Calculated properties

At the r²SCAN+SOC level, a (100)-oriented surface of PtTa5 (space group C2/m, monoclinic) (14.4 Å film) shows an average DOS within approximately ±0.2 eV of the Fermi level of 0.920 states/eV per atom.
According to r²SCAN+SOC, the (10-10) surface of LaScNi2Sn2 (space group P-3m1) (11.5 Å film) has an average DOS within approximately ±0.2 eV of the Fermi level of 0.755 states/eV per atom.
According to vdW-DF-cx, a (001)-oriented surface of HfNi2Si (space group Pmma, orthorhombic) (6.0 Å film) has an average DOS within approximately ±0.2 eV of the Fermi level of 0.866 states/eV per atom.
According to BEEF-vdW, InCu2 (space group Cmcm, orthorhombic) has an average DOS within approximately ±0.2 eV of the Fermi level of 0.280 states/eV per atom.
At the v2-sregTM level, a (11-20)-oriented surface of Pt2YBaP2 (space group P-3m1, trigonal) (4.1 Å film) (remark: doubtful) shows an average DOS within approximately ±0.2 eV of the Fermi level of 0.423 states/eV per atom.
At the HSE06 level, the (110) surface of Ta3Nb5 (space group P4/mmm) (11.6 Å film) shows an average DOS within approximately ±0.2 eV of the Fermi level of 1.063 states/eV per atom.
According to SCAN+rVV10, a sheet of CuNb2Se6 (space group C2/m) (1 layer) has an average DOS within approximately ±0.2 eV of the Fermi level of 0.381 states/eV per atom.
According to r2SCAN, the (11-20) surface of ZrNiGe (space group P63mc) (4.1 Å film) has an average DOS within approximately ±0.2 eV of the Fermi level of 0.494 states/eV per atom.
At the HSE06 level, a (11-20)-oriented surface of InZn2Sb2 (space group P-3m1, trigonal) (4.3 Å film) shows an average DOS within approximately ±0.2 eV of the Fermi level of 0.311 states/eV per atom.
At the optB86b-vdW level, the (11-20) surface of ScHfP2 (space group R-3m) (12.9 Å film) shows an average DOS within approximately ±0.2 eV of the Fermi level of 0.458 states/eV per atom.
At the vdW-DF-cx level, a (10-10)-oriented surface of CoTi6S2 (space group P-62m, hexagonal) (17.3 Å film) shows an average DOS within approximately ±0.2 eV of the Fermi level of 0.781 states/eV per atom, a spin polarization near the Fermi level of 3.53 % and a highest spin moment of any atom of 0.739 μB.
According to HLE17, a (11-20)-oriented surface of InHf4C2Sb (space group P-6m2, hexagonal) (8.3 Å film) (remark: doubtful) has an average DOS within approximately ±0.2 eV of the Fermi level of 0.529 states/eV per atom.
According to r2SCAN, the (100) surface of AuSn4Sb2 (space group C2/m) (17.8 Å film) (remark: doubtful) has an average DOS within approximately ±0.2 eV of the Fermi level of 0.429 states/eV per atom.
At the PBEsol level, the (10-10) surface of Ca2IrZn6 (space group P-3m1) (9.6 Å film) (remark: doubtful) shows an average DOS within approximately ±0.2 eV of the Fermi level of 0.438 states/eV per atom.
According to r²SCAN+SOC, a (11-20)-oriented surface of Al3Pd4Ti (space group R-3m, rhombohedral) (6.5 Å film) has an average DOS within approximately ±0.2 eV of the Fermi level of 0.514 states/eV per atom.
According to r2SCAN, a (101)-oriented surface of V3B2 (space group P4/mbm, tetragonal) (9.2 Å film) has an average DOS within approximately ±0.2 eV of the Fermi level of 0.536 states/eV per atom.
At the HSE06 level, a (001)-oriented surface of Ti3CN2 (space group P4/nmm, tetragonal) (12.7 Å film) shows an average DOS within approximately ±0.2 eV of the Fermi level of 0.279 states/eV per atom.
At the r2SCAN level, a (110)-oriented surface of ZnZr2Y (space group P4mm, tetragonal) (7.0 Å film) shows an average DOS within approximately ±0.2 eV of the Fermi level of 1.260 states/eV per atom.
According to MVS, the (001) surface of Nb2Sn (space group I4/mmm) (4.5 Å film) has an average DOS within approximately ±0.2 eV of the Fermi level of 1.130 states/eV per atom.
At the HSE06 level, a (110)-oriented surface of ZnAgZr4 (space group P4/mmm, tetragonal) (6.9 Å film) shows an average DOS within approximately ±0.2 eV of the Fermi level of 0.845 states/eV per atom.
According to optPBE-vdW, PdNi4Cu4 (space group I4/mmm) has an average DOS within approximately ±0.2 eV of the Fermi level of 1.120 states/eV per atom, a spin polarization near the Fermi level of -41.70 % and a highest spin moment of any atom of 0.261 μB.
According to r2SCAN, a thin (110)-oriented layer of ZnPdMg3 (about 9 Å thick (on the ordered crystal's own axes), with In for the outermost Mg) has an average DOS within approximately ±0.2 eV of the Fermi level of 0.346 states/eV per atom.
According to LDA, BaSrBiF2 (space group I4mm) has an average DOS within approximately ±0.2 eV of the Fermi level of 0.168 states/eV per atom.
According to r2SCAN, Ni2MgCa2 (space group Immm, orthorhombic) has an average DOS within approximately ±0.2 eV of the Fermi level of 0.470 states/eV per atom.